With optB88-vdW//rev-vdW-DF2, we obtain for the reaction Al(acac)I2* → Al(acac)I* + I* on Al-terminated Ni2Al3(10-11) (acac: acetylacetonate) (remark: the same calculation in rev-vdW-DF2 missed its lab check; no saddle, as the path falls straight to the products) a maximum energy along the proposed reaction path, relative to the adsorbed reactant of 0.04 eV and an E_max of the proposed path vs. gas-phase reactant of -2.98 eV. With optB88-vdW//rev-vdW-DF2, we obtain for the reaction Mo((CH3)3CN)2Cl2* → Mo((CH3)3CN)Cl2* + (CH3)3CN* on Mo(110) precovered with 14.3 Zn per nm² (1.75 nm² cell) (remark: the same calculation in rev-vdW-DF2 missed its lab check on clean surfaces' barriers; an adsorbed state may be short-lived; the barrier may be far too high, as the top wasn't joined to the reactant; no saddle, as the path falls straight to the products) a maximum energy along the proposed reaction path, relative to the adsorbed reactant of 1.11 eV. With r²SCAN+rVV10//rev-vdW-DF2, we obtain for the reaction Al(C2H5)2(Cp)* → Al(C2H5)2* + (Cp)* on Al-terminated NiAl(100) (remark: the same calculation in rev-vdW-DF2 missed its lab check; an adsorbate's ring lies on the surface, and has nearly left its metal; no saddle was found on the path) a maximum energy along the proposed reaction path, relative to the adsorbed reactant of 0.18 eV.